Simulation summary

LiNbO3-type MgTiO3 (R3c), +2.25% uniaxial strain along [1-100] by r²SCAN (remark: doubtful) → electron effective mass 1.96 electron masses
PbZn3SSe3 (P3m1) by PBEsol → electron effective mass 0.74 electron masses
Pb2SnZnS4 (Pm), at 4 GPa by MS0 → electron effective mass 0.46 electron masses
CsRbNiC2 (P-6m2) by HISS+SOC → electron effective mass 0.44 electron masses
F (R-3m), at 8 GPa by vdW-DF2 → electron effective mass 0.93 electron masses
In3Al2P3As2 (R3m) by r²SCAN → electron effective mass 0.10 electron masses
InGa2Al3As6 (P3m1), -1.6% uniaxial strain along [11-20] by PBEsol → electron effective mass 0.06 electron masses
Cs3SbO4 (Imm2) by HSE06 → electron effective mass 0.42 electron masses
ordered GeTe0.5S1.5 (C2), +1% uniaxial strain along [010] by AM05 → electron effective mass 0.88 electron masses
MgHg2Zn3Te6 (Pmm2), at 3 GPa by HLE17 → electron effective mass 0.12 electron masses
Sr2CN2F2 (P-3m1) by mTASK → electron effective mass 0.65 electron masses
LiCaLuF6 (P3), +0.8% uniaxial strain along [1-100] by PBEsol (remark: doubtful: the differences between the cells may be largely numerical noise or rounding) → electron effective mass 0.55 electron masses